crystal	case	functional	mean bond length d_C–Si from the defect C to its 3 nearest Si atoms (64-atom host supercell, 1×1×1 k-mesh) [Å]	defect bond length d_Al-C from a single-k-point calculation in the 64-site supercell [Å]	total magnetic moment (spin contribution) [μ_B]
diamond cubic elemental silicon	complex of substitutional Al and substitutional C, charge -1, C3v symmetry	r2SCAN meta-GGA	1.985	2.100	0